Calculated properties

compound  case  theory  remark  isotropic ⁶⁷Zn hyperfine coupling [MHz]  principal ⁶⁷Zn hyperfine value (smallest in size) [MHz]  principal ⁶⁷Zn hyperfine value (middle in size) [MHz]  principal ⁶⁷Zn hyperfine value (largest in size) [MHz]
amorphous In-Zn oxide (In:Zn = 1:2)  Zn atom (neighbours O at 1.96, 1.96, 2.00 and 2.00 Å; H at 1.69 Å; nearest metal Zn at 2.96 Å; 1.69 Å from the defect) at interstitial H (charge 0; as H on metal; nearest metals Zn at 1.7 Å, In at 2.1 Å, In at 2.5 Å, Zn at 2.9 Å and Zn at 3.0 Å)  r2SCAN meta-GGA  a learned potential made the glass; the structure isn't a minimum in HSE06; the isotropic part lacks core polarization; this form is never the stable one in HSE06  -57.1  -40.7  -54.2  -76.4
amorphous form of InGaZnO4  Zn atom (neighbours O at 1.96, 1.97, 2.01 and 2.17 Å; nearest metal Ga at 2.99 Å; 2.08 Å from the defect) at an O vacancy (charge +1; the missing O was bonded to 1 In, 1 Ga and 2 Zn; nearest metals Ga at 1.8 Å, Zn at 2.1 Å, Zn at 2.1 Å, In at 2.7 Å and In at 3.2 Å)  r2SCAN meta-GGA  not checked against measurements; a learned potential made the glass; the isotropic part lacks core polarization; this form is never the stable one in HSE06  76.1  71.2  74.6  82.6
amorphous mixed oxide of indium, gallium and zinc in the atomic proportions 1:3:6  Zn atom (neighbours O at 1.90, 1.92 and 2.01 Å; nearest metal Ga at 2.83 Å; 2.14 Å from the defect) at an O vacancy (charge +1; the missing O was bonded to 1 Ga and 3 Zn; nearest metals Ga at 1.8 Å, Zn at 1.9 Å, Zn at 2.1 Å, Zn at 2.6 Å and Zn at 3.3 Å)  r2SCAN meta-GGA  not checked against measurements; a learned potential made the glass; the isotropic part lacks core polarization; this form is never the stable one in HSE06  26.9  20.1  23.8  36.8
amorphous mixed oxide of indium, gallium and zinc in the atomic proportions 2:1:3  Zn atom (neighbours O at 1.92, 1.95, 2.01 and 2.10 Å; H at 1.74 Å; nearest metal Zn at 2.64 Å; 1.74 Å from the defect) at interstitial H (charge 0; as H on metal; nearest metals Zn at 1.6 Å, Zn at 1.7 Å, Zn at 1.9 Å, Zn at 3.2 Å and Zn at 3.2 Å)  HSE06 on r2SCAN geometries  a learned potential made the glass; the structure isn't a minimum in HSE06; the isotropic part lacks core polarization; this form is never the stable one in HSE06  -55.4  -47.7  -48.9  -69.5
amorphous Ga-Zn oxide (Ga:Zn = 1:1)  Zn atom (neighbours O at 1.93, 2.01, 2.05 and 2.06 Å; H at 1.73 Å; nearest metal Zn at 2.97 Å; 1.73 Å from the defect) at interstitial H (charge 0; as H on metal; nearest metals Zn at 1.7 Å, Zn at 2.0 Å, Ga at 3.0 Å, Ga at 3.1 Å and Ga at 3.1 Å)  HSE06 on r2SCAN geometries  a learned potential made the glass; the isotropic part lacks core polarization; this form is never the stable one in HSE06  -9.2  -10.7  11.8  -28.6
amorphous In-Zn-O with In:Zn = 1:3  Zn atom (neighbours O at 1.90, 1.94, 1.95 and 2.03 Å; nearest metal Zn at 2.92 Å; 4.0 Å from the defect) at an O vacancy holding two H (charge +1; as two H on metals; the missing O was bonded to 1 In and 3 Zn; nearest metals In at 1.9 Å, Zn at 2.1 Å, Zn at 2.2 Å, Zn at 2.4 Å and In at 3.3 Å)  r2SCAN meta-GGA  a learned potential made the glass; the structure isn't a minimum in HSE06; the isotropic part lacks core polarization; this form is never the stable one in HSE06  -11.8  -7.7  -12.8  -15.0
amorphous Ga-Zn-O with Ga:Zn = 1:5  Zn atom (neighbours O at 1.95, 1.97, 1.98 and 2.10 Å; nearest metal Zn at 2.69 Å; 5.27 Å from the defect) at an O vacancy (charge +1; the missing O was bonded to 4 Zn; nearest metals Zn at 1.8 Å, Zn at 1.9 Å, Zn at 2.4 Å, Zn at 3.0 Å and Zn at 3.1 Å)  r2SCAN meta-GGA  not checked against measurements; a learned potential made the glass; the isotropic part lacks core polarization; this form is never the stable one in HSE06  10.4  9.8  10.1  11.5
amorphous Ga-Zn oxide (Ga:Zn = 1:2)  Zn atom (neighbours O at 1.95, 1.96, 2.02 and 2.10 Å; H at 1.86 Å; nearest metal Zn at 2.88 Å; 1.86 Å from the defect) at interstitial H (charge 0; as H on metal; nearest metals Zn at 1.9 Å, Zn at 1.9 Å, Zn at 2.8 Å, Ga at 2.9 Å and Ga at 3.4 Å)  r2SCAN meta-GGA  a learned potential made the glass; the structure isn't a minimum in HSE06; the isotropic part lacks core polarization; this form is never the stable one in HSE06  -35.9  -22.0  -38.6  -47.1
amorphous In-Zn-O with In:Zn = 1:1  Zn atom (neighbours O at 1.93, 1.97 and 2.01 Å; nearest metal Zn at 2.78 Å; 1.67 Å from the defect) with the most spin in its sphere at an O vacancy (charge +1; the missing O was bonded to 1 In and 2 Zn; nearest metals Zn at 1.7 Å, Zn at 1.9 Å, In at 2.1 Å, Zn at 3.4 Å and Zn at 3.5 Å)  HSE06 on r2SCAN geometries  not checked against measurements; a learned potential made the glass; the isotropic part lacks core polarization; this form is never the stable one in HSE06  233  223  225  253
amorphous mixed oxide of indium, gallium and zinc in the atomic proportions 1:2:1  Zn atom (neighbours O at 1.99, 2.02, 2.07, 2.10 and 2.21 Å; nearest metal Ga at 2.88 Å; 4.77 Å from the defect) at an O vacancy (charge +1; the missing O was bonded to 1 In, 1 Ga and 1 Zn; nearest metals Ga at 1.9 Å, Zn at 2.0 Å, In at 2.9 Å, Ga at 3.1 Å and Ga at 3.2 Å)  LAK on r2SCAN geometries  not checked against measurements; a learned potential made the glass; the isotropic part lacks core polarization; this form is never the stable one in HSE06  6.3  5.5  5.7  7.7
amorphous mixed oxide of indium, gallium and zinc in the atomic proportions 1:3:2  Zn atom (neighbours O at 1.92, 1.96, 2.03 and 2.49 Å; nearest metal Ga at 2.82 Å; 1.78 Å from the defect) at an O vacancy (charge +1; the missing O was bonded to 1 In, 1 Ga and 2 Zn; nearest metals Ga at 1.6 Å, Zn at 1.8 Å, In at 2.6 Å, Zn at 2.8 Å and Ga at 3.4 Å)  r2SCAN meta-GGA  not checked against measurements; a learned potential made the glass; the isotropic part lacks core polarization; this form is never the stable one in HSE06  81.3  75.5  77.2  91.1
amorphous mixed oxide of indium, gallium and zinc in the atomic proportions 5:1:6  Zn atom (neighbours O at 1.87, 1.91 and 2.07 Å; nearest metal Ga at 2.79 Å; 1.74 Å from the defect) at an O vacancy (charge +1; the missing O was bonded to 1 In, 1 Ga and 1 Zn; nearest metals Zn at 1.7 Å, Ga at 1.9 Å, In at 2.7 Å, Zn at 3.3 Å and Zn at 3.3 Å)  LAK on r2SCAN geometries  not checked against measurements; a learned potential made the glass; it may ionize in a larger cell; the isotropic part lacks core polarization; this form is never the stable one in HSE06  118  107  111  137
amorphous Ga-Zn-O with Ga:Zn = 5:1  Zn atom (neighbours O at 1.89, 1.92 and 1.97 Å; nearest metal Ga at 2.91 Å; 2.0 Å from the defect) at an O vacancy holding one H (charge 0; as H on metal; the missing O was bonded to 2 Ga and 1 Zn; nearest metals Ga at 1.8 Å, Zn at 2.0 Å, Ga at 2.2 Å, Ga at 2.6 Å and Ga at 2.8 Å)  LAK on r2SCAN geometries  not checked against measurements; a learned potential made the glass; the isotropic part lacks core polarization; this form is never the stable one in HSE06  131  122  123  147
amorphous In-Ga-Zn oxide (In:Ga:Zn = 5:1:3)  Zn atom (neighbours O at 1.90, 1.93 and 2.00 Å; nearest metal Zn at 2.94 Å; 2.0 Å from the defect) at an O vacancy (charge +1; the missing O was bonded to 1 Ga and 2 Zn; nearest metals Ga at 1.8 Å, Zn at 2.0 Å, Zn at 2.2 Å, In at 2.9 Å and Ga at 3.4 Å)  LAK on r2SCAN geometries  not checked against measurements; a learned potential made the glass; the isotropic part lacks core polarization; this form is never the stable one in HSE06  94.0  86.0  89.0  108
amorphous Ga-Zn oxide (Ga:Zn = 2:1)  Zn atom (neighbours O at 1.91, 1.93, 2.02 and 2.04 Å; nearest metal Ga at 3.05 Å; 4.2 Å from the defect) at an O vacancy holding one H (charge 0; as H on metal; the missing O was bonded to 3 Ga; nearest metals Ga at 1.5 Å, Ga at 2.0 Å, Ga at 2.7 Å, Zn at 2.8 Å and Zn at 3.4 Å)  HSE06 on r2SCAN geometries  not checked against measurements; a learned potential made the glass; the isotropic part lacks core polarization; this form is never the stable one in HSE06  16.7  16.1  16.2  18.0
amorphous mixed oxide of indium, gallium and zinc in the atomic proportions 1:1:4  Zn atom (neighbours O at 1.94, 1.98 and 2.00 Å; nearest metal Ga at 2.80 Å; 1.84 Å from the defect) at an O vacancy (charge +1; the missing O was bonded to 1 Ga and 2 Zn; nearest metals Zn at 1.8 Å, Ga at 1.9 Å, Zn at 2.3 Å, Zn at 3.5 Å and Zn at 3.6 Å)  r2SCAN meta-GGA  not checked against measurements; a learned potential made the glass; the isotropic part lacks core polarization; this form is never the stable one in HSE06  174  165  165  190
amorphous In-Ga-Zn oxide (In:Ga:Zn = 3:1:2)  Zn atom (neighbours O at 1.95, 1.97, 2.06 and 2.10 Å; nearest metal In at 2.94 Å; 4.24 Å from the defect) at interstitial H (charge 0; as H on metal; nearest metals Zn at 1.8 Å, In at 2.3 Å, In at 2.8 Å, Zn at 3.0 Å and Ga at 3.1 Å)  HSE06 on r2SCAN geometries  a learned potential made the glass; the structure isn't a minimum in HSE06; the isotropic part lacks core polarization; this form is never the stable one in HSE06  7.1  6.3  6.5  8.5
amorphous mixed oxide of indium, gallium and zinc in the atomic proportions 4:2:3  Zn atom (neighbours O at 1.87, 1.89 and 2.09 Å; nearest metal Ga at 2.97 Å; 2.06 Å from the defect) at an O vacancy (charge +1; the missing O was bonded to 1 In, 1 Ga and 2 Zn; nearest metals Ga at 1.7 Å, Zn at 2.1 Å, Zn at 2.2 Å, In at 2.4 Å and Zn at 3.5 Å)  HSE06 on r2SCAN geometries  not checked against measurements; a learned potential made the glass; the isotropic part lacks core polarization; this form is never the stable one in HSE06  21.7  14.8  20.2  30.2